{"compound": "Nb4C3", "space_group": "Pm-3m", "method": "optB88-vdW//rev-vdW-DF2", "remark": "not checked against measurements; has imaginary modes", "ΔH_f(298 K), harmonic approximation [eV per atom]": -0.495}
{"compound": "Hf(OMe)4 adsorbed on Si(100)-(2×1), with one H on each dimer atom", "system": "undissociated, 0.85 molecules/nm²", "method": "r2SCAN+rVV10", "Bader net charge on the adsorbed molecule or its fragments [e]": -0.02, "ΔE_vac on adsorption [eV]": -0.35}
{"compound": "neutral Na atom interacting with a neutral K atom in vacuum", "system": "energetically lowest electronic state obtained", "method": "scalar-relativistic r2SCAN", "E_HOMO at R = 1.5 Å [eV]": -3.31, "E_HOMO at R = 1.6 Å [eV]": -3.28, "E_HOMO at R = 1.8 Å [eV]": -3.22, "E_HOMO at R = 2 Å [eV]": -3.18, "E_HOMO at R = 2.2 Å [eV]": -3.12, "E_HOMO at R = 2.4 Å [eV]": -3.07}
{"compound": "gas-phase reaction GeCl3Br → GeCl3 + Br", "method": "a collision-limit estimate on r2SCAN-D4//PBE0-D3(BJ)", "remark": "not checked against measurements", "upper bound on log10(k∞/s⁻¹) at 200 °C": -16.1, "upper bound on log10(k∞/s⁻¹) at 300 °C": -10.4, "upper bound on log10(k∞/s⁻¹) at 400 °C": -6.3}
{"compound": "Ru (ruthenium)", "space_group": "#194", "system": "free-standing (0001) nanofilm (thickness 1.07 nm), 5-layer slab", "method": "RPBE on rescaled r2SCAN geometries", "remark": "not checked against measurements", "E − E_bulk per atom at 0 K [eV per atom]": 0.392, "(E − E_bulk)/A at 0 K (A the nominal surface area) [J m⁻²]": 2.42}
{"compound": "glassy Si4O5N2", "system": "reaction Si-N + NH3 → Si-NH2 + H-N of one molecule with one Si-N bond, one typical site with d(Si–N) = 1.71 Å, CN(attacked Si) = 4 N, CN(leaving N) = 3 Si, ∠Si–N–Si = 113° and 129° to this bond, evaluated in the reactant complex", "method": "r2SCAN+rVV10", "remark": "a learned potential made the glass; other bonds change too", "Bader charge on the attacked Si atom [e]": 3.09, "Bader charge on the leaving N atom [e]": -2.31, "QTAIM charge of the molecule's N atom [e]": -1.33, "Bader effective charge of the H atom that undergoes transfer [e]": 0.45}
{"compound": "the gas-phase ion-pair formation e⁻ + MoCl(CO)5 → Mo(CO)5⁺ + Cl⁻ + e⁻", "method": "r2SCAN-D4//ωB97X-D3(BJ)", "remark": "not checked against measurements", "reaction threshold energy from thermochemistry at 0 K [eV]": 7.49}
{"compound": "amorphous In-Ga-Zn-O (In:Ga:Zn = 1:3:2)", "system": "O atom (neighbours Ga at 1.85 Å (which has 4 O), Ga at 1.85 Å (4 O), Zn at 2.06 Å (4 O)), no defects, quench #4, broadening = 1 eV, energy calibrated to expt. ZnO peak", "method": "r2SCAN with half a core hole", "remark": "not checked against measurements; a learned potential made the glass", "maximum cross-section σ_max of the 1st of 3 O K-edge absorption peaks [Mb]": 1.00, "O K-edge absorption cross section at the 2nd of 3 peaks [Mb]": 1.17, "peak absorption cross section σ_peak at the oxygen K edge (3rd peak out of 3) [Mb]": 0.48}
{"compound": "gas-phase dissociation i-Si4H10⁻ → Si(SiH3)3 + H⁻", "method": "ωB97M-V//ωB97X-D3(BJ)", "remark": "not checked against measurements", "ΔE_diss(0 K) [eV]": 2.87}
{"compound": "unbroken, regular In-O bond in the vicinity of the a-SiO2-on-a-InGaZnO4 interface (model no. 2)", "system": "0.4 Å into the amorphous SiO2 from interface 1, total charge 0, reaction: among the atoms of In-O + HCl, a step that breaks In-O, In-O and In-O and forms In-O, In-O, In-Cl and Zn-O", "method": "RPBE", "remark": "one path at one site in one model; an end point may not be fully relaxed; may include a change elsewhere in the stack; not checked against measurements", "E_IS − E(site⁰) − E(HCl, gas) [eV]": 1.96, "energy change from the isolated neutral site and gaseous HCl to the final state [eV]": 1.82}
{"compound": "AbA BaC structure of the antiparallel (AP) bilayer with PtS2 above H-MoTe2", "system": "stacking sequence read from the bottom up, capital letters denote anions, lattice-matched by strain", "method": "HSE06 on r2SCAN+rVV10 geometries", "remark": "not checked against measurements", "computed band gap [eV]": 1.01}
{"compound": "non-crystalline InGaZnO4", "system": "Ga atom (bonded to 4 O; 3.38 Å from the defect) at an O vacancy holding one H (charge -1; as H on metal; the missing O was bonded to 1 In, 2 Ga and 1 Zn; nearest metals Ga at 2.0 Å, Zn at 2.0 Å, Ga at 2.2 Å, In at 2.4 Å and Zn at 3.3 Å)", "method": "HSE06 on r2SCAN geometries", "remark": "such values missed their lab check; a learned potential made the glass; it may ionize in a larger cell; metals trap two of the electrons, and in HSE06 such forms are almost never as stable as charge +1", "nuclear quadrupole coupling constant C_Q of ⁷¹Ga [MHz]": -17.3}